amorphous mixed oxide of indium, gallium and zinc in the atomic proportions 1:1:2, Zn atom (bonded to 4 O; 3.75 Å from the defect) at an O vacancy (charge 0; the missing O was bonded to 1 Ga and 2 Zn; nearest metals Ga at 1.5 Å, Zn at 1.6 Å, Zn at 1.7 Å, Zn at 3.2 Å and Ga at 3.3 Å) by DFT-r2SCAN (remark: such values missed their lab check; a learned potential made the glass) → quadrupole coupling C_Q of ⁶⁷Zn 26.1 MHz, field-gradient asymmetry η 0.77
HfO$_2$ with the monoclinic P21/c structure, Er acceptors on 6.25% of the cation sublattice, O-site vacancies (1.56%) providing charge compensation, unstressed, disorder represented by a single Hf$_{30}$Er$_2$O$_{63}$ quasirandom cell by r2SCAN+rVV10 → effective coordination number of Er 6.8, mean bond length of Er 2.256 Å, effective coordination number of Hf 6.6, mean bond length of Hf 2.122 Å, effective coordination number of O 3.4, mean bond length of O 2.129 Å
a-Al$_2$O$_3$-coated a-In$_3$GaZn$_2$O$_8$, In atom (bonded to 5 O at 2.06 to 2.38 Å; 3.8 Å from the defect's centre; 5.0 Å into the amorphous In3GaZn2O8 from the interface) at an O vacancy with added 2 H (charge +4; 2.0 Å into the amorphous In3GaZn2O8 from the interface) in a stack by r2SCAN ΔSCF on HSE06 geometries (remark: atoms' shifts narrowly missed their lab check; one small model of the interface; includes a wider rearrangement of the stack; the passivant doesn't stay bonded at the defect) → core-level In 3d binding-energy shift (relative to the same atom without the defect) 1.33 eV
α-cristobalite SiO$_2$(101) with single silanols (one OH per surface Si) at 4.9 per nm², reaction O-TaCl4* + AlMe3 → O-TaMeCl3* + AlMe2Cl (ligand swap with a co-reactant; following O-H* + TaCl5 → O-TaCl4* + HCl; the grafted Ta is bonded to one O and one OH of the surface), cell cross-section 1.63 nm² parallel to the surface by RPBE//r2SCAN+rVV10 (remark: not checked against measurements) → activation barrier (from the adsorbed state) 0.26 eV, transition-state energy (relative to the separated reactants) 0.05 eV, reverse barrier (from the adsorbed products) 0.65 eV, overall barrier (largest rise from any state to a later one, desorption included) 0.26 eV
bixbyite (Ia-3) In$_2$O$_3$ with a hydroxylated (111) face carrying bridging OH at an areal density of 3.4 nm⁻², C atom (in C2H5S; bonded to 2 H, C and S) of reacted EtSH (split into C2H5S (on In) and H (on O)), surface coverage 0.56 nm⁻² by r2SCAN ΔSCF on r2SCAN+rVV10 geometries (remark: its lab check passed, but had no case like this; other products may be lower) → core-level C 1s binding energy (from the vacuum level of the adsorbate-free surface, calibrated to one measured line) 289.55 eV
zinc-blende GaAs [F-43m], interstitial B, charge +1, no free-carrier scattering, 1e20 defects/cm³ by HSE06 (partly with r2SCAN force constants) + T-matrix and Boltzmann transport (remark: the same calculation in r2SCAN missed its lab check on dopants that give free carriers; the defect's scattering is probably a little low; from a small supercell, whose images affect the defect strongly) → lattice thermal conductivity at 200 K 32.6 W/(m K), lattice thermal conductivity at 400 K 18.9 W/(m K), lattice thermal conductivity at 600 K 13.6 W/(m K)
Si$_4$O$_5$N$_2$ with an amorphous structure, one CH4 molecule, at one cell's bottleneck, in a ring of 6 Si, 1 N and 5 O atoms, centred 1.97 Å from the nearest atom of the undisturbed glass, closest contact H to N 2.04 Å, at the transition state by r2SCAN+rVV10 (remark: a learned potential made the glass) → Bader charge of the molecule -0.01 e, longest bond length in the molecule 1.083 Å, largest displacement of an atom of the glass 0.65 Å, strain energy of the glass 1.04 eV
substitutional N at the O site in low-density amorphous InGaZnO$_4$ (ρ = 4.75 g/cm³), charge state -1, nitride ion, bond lengths N–Ga 1.85 Å and N–Zn 1.90, 1.92 and 1.95 Å by DFT-r2SCAN (remark: a learned potential made the glass) → highest harmonic wavenumber of the defect's atoms, with the host held 717 cm-1, Bader charge of that N -1.55 e